DFT results

We ran transition-state theory on r2SCAN+rVV10 on the reaction Ru(chd)(CO)2* + H2 → Ru(chd)(CO)2(H2) (which leaves the surface) on methylated amorphous SiO2 (a model of SiOCH), with 2.8 Si-CH3 and 1.4 OH per nm², carrying the product of Ru(chd)(CO)3 → Ru(chd)(CO)2* + CO (1.45 nm² cell, gas at 10 Pa) (remark: not checked against measurements; one patch of a glass that a learned potential made; the slab may have a lower form) and found that its Arrhenius Ea of the reaction from the adsorbed state at 250 °C is 0.35 eV, its base-10 logarithm of the Arrhenius A factor for reaction from the adsorbed precursor state in s⁻¹ at 250 °C is 12.0, its log10(k/s⁻¹) from the adsorbed state at 250 °C is 8.7, its base-10 logarithm of the reverse rate coefficient in s⁻¹ at 250 °C is 8.9 and its log10 of the reaction probability per surface collision at 250 °C is -3.6.